Simulation summary

With DFT-PBEsol, we obtain for MgPb2Zn3Te6 in P3m1 (on the lattice of MgHg2Zn3Te6) (remark: doubtful: the gap is so narrow that the bands may be inverted) a hole mass (harmonic mean over directions) of 0.389 m_e. With DFT-PBEsol, we obtain for K₅AgO₂Se in P4/mmm, tetragonal (uniaxial [001] strain of -2%) a hole mass (harmonic mean over directions) of 1.929 m_e, an energy relative to the unstrained cell of 2.162 meV/atom and a uniaxial stress, positive in tension of -1.273 GPa. Calculations on C₅FeO₅ in C2/c, monoclinic (under biaxial strain of +2% in the (001) plane) with r²SCAN+D3(BJ) (remark: doubtful: two programs disagree under rVV10) yield a hole mass (harmonic mean over directions) of 6.936 m_e. With mBJ, we obtain for Hf2GeSiO8 in P-4m2 (+1% biaxial strain in the (001) plane) a hole mass (harmonic mean over directions) of 3.106 m_e. Calculations on C₂H₁₈CdN₂O₁₂S₂ in P-1, triclinic (under 1.5 GPa pressure) with DFT (LDA) yield a hole mass (harmonic mean over directions) of 3.871 m_e. Calculations on Li₄HF₃ in Pm-3m, cubic (uniaxial [111] strain of +0.75%) with DFT-HSE06 (remark: doubtful: the differences between the cells may be largely numerical noise or rounding) yield a hole mass (harmonic mean over directions) of 2.098 m_e. With TASK, we obtain for La₂Te₂S in R-3m, rhombohedral (under biaxial strain of -1.5% in the (0001) plane) a hole mass (harmonic mean over directions) of 0.730 m_e. With MVS, we obtain for chalcopyrite MgSiP₂ a hole mass (harmonic mean over directions) of 0.393 m_e and a median energy of the optical transitions of 5.380 eV. With DFT-PBEsol, we obtain for Al₅AgSeS₇ in R3m, rhombohedral a hole mass (harmonic mean over directions) of 0.870 m_e. With DFT-r2SCAN, we obtain for CsBe₄As₃ in P4/mmm, tetragonal (uniaxial [001] strain of -3%) a hole mass (harmonic mean over directions) of 0.277 m_e, an energy relative to the unstrained cell of 4.033 meV/atom and a uniaxial stress, positive in tension of -2.240 GPa. With DFT (LDA), we obtain for C₁₄H₁₂Cl₆Si₂ in P-1, triclinic (under 1 GPa pressure) (remark: doubtful) a hole mass (harmonic mean over directions) of 5.389 m_e. With DFT-r2SCAN, we obtain for Pb₂Cd₂SnSe₅ in P-1, triclinic a hole mass (harmonic mean over directions) of 0.369 m_e.